Computed values

With HSE06, we obtain for TiPd2Sn [#139] a D(E) averaged from about 0.2 eV below to about 0.2 eV above E_F of 0.374 states/eV per atom and an average v_F of 3.942 10⁵ m/s.
Calculations on a silver substitutional on ruthenium (Ag(Ru)) in RuRhNi2Al4 [#123] (1/4 substitution) with optB86b-vdW yield a D(E) averaged from about 0.4 eV below to about 0.4 eV above E_F of 0.454 states/eV per atom.
Calculations on a MgSn2(110) slab [#12] (thickness t = 9.2 Å) with PBEsol yield a D(E) averaged from about 0.2 eV below to about 0.2 eV above E_F of 0.508 states/eV per atom.
With r2SCAN, we obtain for a neutral vacancy on the silicon sublattice (V(Si)) (9-fold site) in TaReSi [#157] (27-atom host supercell, chemical potentials taken from the elemental phases) a ΔE_f of 1.47 eV.
With HSE06, we obtain for an iron substitutional on tantalum (Fe(Ta)) (7-fold site) in Ta3B4 [#71] (1/15 substitution) a D(E) averaged from about 0.4 eV below to about 0.4 eV above E_F of 0.208 states/eV per atom, a spin polarization near E_F of -12.20 %, a total spin magnetic moment of the cell of 3.569 Bohr magnetons and a maximum local spin moment of 3.242 Bohr magnetons.
With HSE06, we obtain for a neutral In vacancy in K3InBr4 [I4/mmm] (32-atom cell) a mean outward NN displacement Δr around the defect of 0.327 Å and a displacement d_max of the most displaced host atom of 0.428 Å.
Calculations on TaWNb2Co6Al6 [#107] with r2SCAN (remark: doubtful: it includes the strain energy of another functional's geometry) yield an energy relative to the composition-weighted average of TaNbCo3Al3 and WNbCo3Al3 in their P4mm forms of -24.36 meV per atom.
With PBEsol+DMFT, we obtain for a nickel substitutional on bismuth (Ni(Bi)) in rhombohedral perovskite BiAlO3 (1/8 substitution) a maximum long-time d-shell magnetic moment in the paramagnetic phase of 1.842 Bohr magnetons and a maximum instantaneous local moment of a d shell of 1.883 Bohr magnetons.
With HSE06, we obtain for a tin substitutional on indium (Sn(In)) (site 4 of 4) in In7As5Sb2 [#119] (1/14 substitution) a substitution energy E_sub of 1.09 eV.
Calculations on HfRhCoGa [#216] with r2SCAN (remark: doubtful: it includes the strain energy of another functional's geometry) yield a formation enthalpy of -0.72 eV atom⁻¹.
With r2SCAN, we obtain for a neutral vacancy on the copper sublattice (V(Cu)) (site 2 of 3) in ZrCu3 [#12] (36-atom simulation cell, Zr-rich chemical potentials) a ΔE_f of 1.00 eV.
Calculations on YScSb2 [Pmmn] with PBEsol yield a D(E) averaged from about 0.2 eV below to about 0.2 eV above E_F of 0.158 states/eV per atom, a G_Hill of 36.98 GPa, an E_Hill of 94.03 GPa, a VRH Poisson's ratio of 0.271, a v_L (polycrystal) of 4.468 km s⁻¹ and a transverse wave speed c_T in a polycrystalline solid of 2.503 km s⁻¹.
Calculations on a (111) slab of YbTl3 (thickness ~8 Å, Pb replacing the outermost Tl atoms) with HSE06 (remark: doubtful) yield a workfunction of 3.76 eV.
Calculations on a tin substitutional on aluminum (Sn(Al)) (5-fold site) in Ba2In5Al3 [#21] (1/9 substitution) with r2SCAN yield a substitution energy E_sub of -0.11 eV.
With HSE06, we obtain for the (100) surface of KRh2P2 [I4/mmm] (3.9 Å film) (remark: doubtful: it includes the strain energy of another functional's geometry) a surface energy γ of 1.06 J/m².
Calculations on ZrMoCN [#143] with r2SCAN yield a lattice parameter a of 5.349 Å and a c-axis lattice parameter of 5.905 Å.